Relaxed structures from a DFT study of the gas-phase oxidative addition RuCl2(CO)2 + N2H4 → Ru(NH2)2Cl2(CO)2

They can include metastable forms and fragments. Learned potentials proposed many of the starting structures.

A free molecule (2 C, 2 Cl, 4 H, 2 N, 2 O and 1 Ru atoms, singlet), relaxed in ωB97X-D3(BJ):
13
pbc="F F F"
Ru 0.07 -0.17 -0.04
C 0.062 1.173 -1.408
O 0.07 1.951 -2.232
C -1.943 -0.629 -0.14
O -3.029 -0.927 -0.148
Cl 0.134 -1.831 1.641
Cl -0.197 -1.776 -1.793
N -0.44 1.021 1.315
H -0.686 0.62 2.213
H -0.777 1.964 1.18
N 1.911 -0.322 -0.126
H 2.506 0.003 -0.876
H 2.317 -1.078 0.415

A free molecule (2 C, 2 Cl, 4 H, 2 N, 2 O and 1 Ru atoms, triplet), relaxed in ωB97X-D3(BJ):
13
pbc="F F F"
Ru 0.177 0.234 -0.062
C -1.473 1.15 0.18
O -2.451 1.711 0.331
C 0.458 0.9 -1.912
O 0.691 1.284 -2.947
Cl 2.236 -0.921 -0.422
Cl 1.292 2.209 0.647
N -0.635 -1.431 -0.633
H -0.018 -2.189 -0.913
H -1.613 -1.634 -0.795
N 0.332 -0.331 1.839
H 0.155 -1.259 2.214
H 0.847 0.277 2.474

An intermediate (2 C, 2 Cl, 4 H, 2 N, 2 O and 1 Ru atoms, singlet), relaxed in ωB97X-D3(BJ):
13
pbc="F F F"
Ru -0.112 -0.341 -0.423
C -1.626 -1.269 -1.011
O -2.567 -1.82 -1.34
C 0.861 -1.045 -1.857
O 1.482 -1.455 -2.719
Cl -0.674 1.674 -1.532
Cl 0.556 -2.013 1.115
N 0.97 0.942 0.862
H 1.628 0.549 1.527
H 1.182 1.889 0.565
N -0.385 0.821 1.321
H -0.434 0.365 2.227
H -0.881 1.705 1.263

The reactants' complex (2 C, 2 Cl, 4 H, 2 N, 2 O and 1 Ru atoms, singlet), relaxed in ωB97X-D3(BJ):
13
pbc="F F F"
Ru -0.738 -0.361 -0.494
C -1.526 -1.19 -2.012
O -1.99 -1.69 -2.919
C 0.817 -1.213 -0.843
O 1.799 -1.754 -1.06
Cl -0.323 1.638 -1.622
Cl -1.655 -1.869 1.016
N 0.034 0.601 1.261
H -0.652 1.29 1.574
H 0.076 -0.132 1.965
N 1.334 1.17 1.094
H 1.311 1.667 0.206
H 1.513 1.842 1.834
